Simulation summary

Calculations on interstitial Li in monoclinic HfO2 in P21/c (in the lowest form on its migration path) with PBEsol (remark: not checked against measurements) yield a lowest of the three principal elastic dipole components, charge +1, Fermi level pinned to the VBM (positive = lattice dilation) of -2.6 eV, an intermediate principal value of the elastic dipole tensor (positive = expansive) for charge state +1, Fermi level at the VBM of 2.3 eV and a maximum principal elastic dipole, charge +1, E_F − E_VBM = 0 (positive for expansion) of 7.4 eV.

With PBEsol, we obtain for the complex formed by a vacancy on the O sublattice and F on the O site in θ-Al₂O₃ in C2/m (in the lowest-lying minimum on its diffusion path) (remark: the pair may not be bound; a rival form or path lies close; not checked against measurements) a lowest of the three principal elastic dipole components, charge +3, Fermi level pinned to the VBM (positive = lattice dilation) of -0.7 eV, an intermediate principal value of the elastic dipole tensor (positive = expansive) for charge state +3, Fermi level at the VBM of 4.8 eV and a maximum principal elastic dipole, charge +3, E_F − E_VBM = 0 (positive for expansion) of 14.4 eV.